First-principles data

At the r2SCAN+rVV10 and r2SCAN level, rhombohedral CsNdS<sub>2</sub> in No. 166 shows a mean energy of the longitudinal polar phonons of 33 meV.

According to DFT (r2SCAN), rhombohedral Rb<sub>2</sub>Sn<sub>2</sub>O<sub>3</sub> in No. 166 has a mean energy of the longitudinal polar phonons of 39 meV.

According to DFT (r2SCAN), monoclinic GeSiON<sub>2</sub> in No. 4 has a mean energy of the longitudinal polar phonons of 96 meV.

At the r2SCAN+rVV10 and r2SCAN level, rhombohedral Tl<sub>3</sub>AsSe<sub>3</sub> in No. 160 shows a mean energy of the longitudinal polar phonons of 13 meV.

At the DFT (r2SCAN) level, tetragonal GaTaO<sub>4</sub> in No. 109 shows a mean energy of the longitudinal polar phonons of 78 meV.

According to DFT (r2SCAN), trigonal BaAg<sub>2</sub>S<sub>2</sub> in No. 164 has a mean energy of the longitudinal polar phonons of 27 meV.

According to r2SCAN+U, monoclinic LaCo<sub>3</sub>O<sub>6</sub> in No. 12 has a mean energy of the longitudinal polar phonons of 46 meV.

At the r2SCAN+rVV10 and r2SCAN level, orthorhombic Y<sub>2</sub>TeS<sub>2</sub> in No. 71 shows a mean energy of the longitudinal polar phonons of 33 meV.

According to DFT (r2SCAN), ZnInPS in R3m has a mean energy of the longitudinal polar phonons of 38 meV.

According to DFT (r2SCAN), trigonal SrCa<sub>2</sub>N<sub>2</sub> in No. 164 has a mean energy of the longitudinal polar phonons of 47 meV.

At the r2SCAN+rVV10 and r2SCAN level, trigonal BS in No. 164 shows a mean energy of the longitudinal polar phonons of 84 meV.

According to DFT (r2SCAN), marcasite-type RuAs<sub>2</sub> has a mean energy of the longitudinal polar phonons of 35 meV.